At the HSE06 ΔSCF on r2SCAN+rVV10 geometries level, a surface O atom (bonded to 3 Hf; 3.9 Å below the adsorbate-free surface's top heavy atom) beside intact adsorbed Sn(NMe2)4 on amorphous HfO2 with 6.7 OH per nm² (coverage 0.84 per nm²) (remark: its lab check passed, but had no case like this; one small patch, and a learned potential made the glass; at best metastable, as a reacted form is lower; a bond of the surface opens) shows a core-level O 1s binding energy (from the vacuum level of the adsorbate-free surface, calibrated to one measured line) of 534.29 eV and a core-level O 1s binding-energy shift (relative to the substrate's own line) of -0.06 eV.

At the HSE06 ΔSCF on r2SCAN+rVV10 geometries level, a surface O atom (bonded to 3 Al; accepting an H bond from O; 2.9 Å below the adsorbate-free surface's top heavy atom) beside intact adsorbed AlHMe2 on am-Al2O3 with a surface OH concentration of 7.2 per nm² (coverage 0.90 per nm²) (remark: its lab check passed, but had no case like this; one small patch, and a learned potential made the glass; the surface is metastable, as it has a lower form; a bond of the surface opens) shows a core-level O 1s binding energy (from the vacuum level of the adsorbate-free surface, calibrated to one measured line) of 535.85 eV and a core-level O 1s binding-energy shift (relative to the substrate's own line) of -0.14 eV.

At the PBEsol ΔSCF on r2SCAN+rVV10 geometries level, a surface O atom (bonded to 3 Ti, and to Ti of the adsorbate; 0.1 Å above the adsorbate-free surface's top heavy atom) beside intact adsorbed TiCl4 on TiN(111) covered by 2/3 ML O + 1/3 ML OH, both on the N sites that continue the bulk lattice (coverage 1.08 per nm²) (remark: its lab check passed, but had no case like this; an idealized termination) shows a core-level O 1s binding energy (from the Fermi level, calibrated to one measured line) of 531.36 eV.

According to r2SCAN ΔSCF on r2SCAN+rVV10 geometries, an O atom (in C4H10AlO; bonded to C and Al, and to Si of the surface) of reacted AlMe2(OiPr) (split into C4H10AlO (on Ni and Si) and CH3 (on Si)) on bare (010) surface of NiSi (space group Pnma, b < a and b < c) (coverage 0.44 per nm²) (remark: its lab check passed, but had no case like this; the thin slab distorts; the surface is metastable, as it has a lower form; other products may be lower) has a core-level O 1s binding energy (from the Fermi level, calibrated to one measured line) of 532.54 eV.

At the PBEsol ΔSCF on r2SCAN+rVV10 geometries level, an O atom (bonded to C, and to Si of the surface) of intact adsorbed acetone on dried a-SiO2 slab with a free OH coverage of 1.4 nm⁻² and strained Si exposed at the surface (coverage 0.69 per nm²) (remark: its lab check passed, but had no case like this; one small patch, and a learned potential made the glass; the surface is metastable, as it has a lower form; at best metastable, as a reacted form is lower; less sure, as electrons probably drifted into a level that the hole pulls down) shows a core-level O 1s binding energy (from the vacuum level of the adsorbate-free surface, calibrated to one measured line) of 540.31 eV and a core-level O 1s binding-energy shift (relative to the substrate's own line) of 2.14 eV.

According to r2SCAN ΔSCF on r2SCAN+rVV10 geometries, an O atom (in CH3O2; bonded to C, and to Si of the surface) of reacted HCOOH (turned into CH3O2 (with H from the slab, on Si)) on dimerized Si(100) (2×1) with a monolayer of H, one on each dimer atom (coverage 0.85 per nm²) (remark: other products may be lower) has a core-level O 1s binding energy (from the vacuum level of the adsorbate-free surface, calibrated to one measured line) of 536.49 eV.

At the r2SCAN ΔSCF on r2SCAN+rVV10 geometries level, an O atom (bonded to 3 Ru of the surface) of reacted O3 (split into O (on Ru) and O2 (on Ru)) on Ru(0001), with a quarter layer of O in hcp hollows (2×2) (coverage 0.99 per nm²) (remark: other products may be lower) shows a core-level O 1s binding energy (from the Fermi level, calibrated to one measured line) of 530.00 eV.

At the r2SCAN ΔSCF on r2SCAN+rVV10 geometries level, an O atom (bonded to C, and to 2 Mo of the surface) of intact adsorbed CoCp(CO)2 on Mo(110), with half a layer of O in threefold hollows (2×1) (coverage 0.89 per nm²) (remark: its lab check passed, but had no case like this) shows a core-level O 1s binding energy (from the Fermi level, calibrated to one measured line) of 531.46 eV.

At the PBEsol ΔSCF on r2SCAN+rVV10 geometries level, an O atom (in ClMoO2; bonded to Mo, and to Y of the surface) of reacted MoO2Cl2 (split into ClMoO2 (on O and Y) and Cl (on Y)) on clean Y2O3(111) (bixbyite, space group Ia-3) (coverage 0.52 per nm²) (remark: its lab check passed, but had no case like this; other products may be lower; less sure, as electrons probably drifted into a level that the hole pulls down) shows a core-level O 1s binding energy (from the vacuum level of the adsorbate-free surface, calibrated to one measured line) of 534.98 eV and a core-level O 1s binding-energy shift (relative to the substrate's own line) of 0.93 eV.

At the RPBE ΔSCF on r2SCAN+rVV10 geometries level, an O atom (bonded to C; one of 4 alike) of intact adsorbed W(CO)6 on bare CoSi2(111), ending in a Si-Co-Si trilayer (coverage 0.91 per nm²) (remark: its lab check passed, but had no case like this; partly dissociated, with a bond stretched by over 18%; at best metastable, as a reacted form is lower) shows a core-level O 1s binding energy (from the Fermi level, calibrated to one measured line) of 532.13 eV.

According to r2SCAN ΔSCF on r2SCAN+rVV10 geometries, an O atom (bonded to C and Si; O-C 1.41 Å, O-Si 1.69 Å) of intact adsorbed Si(OEt)4 on bare, unpassivated amorphous InGaZnO4 (coverage 0.86 per nm²) (remark: its lab check passed, but had no case like this; one small patch, and a learned potential made the glass; at best metastable, as a reacted form is lower) has a core-level O 1s binding energy (from the vacuum level of the adsorbate-free surface, calibrated to one measured line) of 537.08 eV, a core-level O 1s binding-energy shift (relative to the substrate's own line) of 1.05 eV, an initial-state part of the O 1s shift (relative to the substrate's own line) of -0.43 eV and a final-state (screening) part of the O 1s shift (relative to the substrate's own line) of 1.48 eV.

According to PBEsol ΔSCF on r2SCAN+rVV10 geometries, a surface O atom (bonded to O and 3 Ti; 0.5 Å below the adsorbate-free surface's top heavy atom; one of 2 alike) beside reacted F2 (split into 2 × F (on Ti)) on TiO2(101) (anatase, clean surface) (coverage 0.86 per nm²) (remark: its lab check passed, but had no case like this; other products may be lower; less sure, as electrons probably drifted into a level that the hole pulls down) has a core-level O 1s binding energy (from the vacuum level of the adsorbate-free surface, calibrated to one measured line) of 538.10 eV and a core-level O 1s binding-energy shift (relative to the substrate's own line) of 2.43 eV.

At the HSE06 ΔSCF on r2SCAN+rVV10 geometries level, an O atom (bonded to C and Sn; one of 2 alike) of gaseous bis(1-dimethylamino-2-methyl-2-propoxo)tin (Sn(dmamp)2) (isolated molecule) shows a core-level O 1s binding energy (from the vacuum level, calibrated to one measured line) of 535.14 eV and a core-level O 1s binding-energy shift (relative to O bonded to 2 H in gaseous H2O) of -4.76 eV.